DFT-HSE06 predicts that F on O's site next to Mg on Al's site in α-Al2O3 in R-3c (charge +1, spin 1/2, about C1 symmetry, nucleus: Al with 6 O at 1.82 to 2.08 Å, 2.08 Å from the atom with the most spin) (remark: HSE06, which gave the structure, may spread the hole too far) has a ²⁷Al quadrupolar coupling constant of 4.00 MHz, an asymmetry parameter η of 0.68, a net unpaired spin inside the atomic Voronoi polyhedron of -0.005 electrons, a local s-channel spin population (PAW-sphere projection) of -0.001 electrons, a net p-electron spin within the atom's projector augmented-wave sphere of -0.002 electrons and a N$_d$↑ − N$_d$↓ in the atom's PAW sphere of -0.001 electrons.
r2SCAN on HSE06 geometries gives C on N's site next to Ga on Al's site in wurtzite AlN in P63mc (charge +1, spin 1, about C1 symmetry, nucleus: Al with 3 N at 1.85 to 1.86 Å and 1 C at 2.09 Å, 2.09 Å from the atom with the most spin) a ²⁷Al quadrupolar coupling constant of 12.8 MHz and a net unpaired spin inside the atomic Voronoi polyhedron of 0.068 electrons.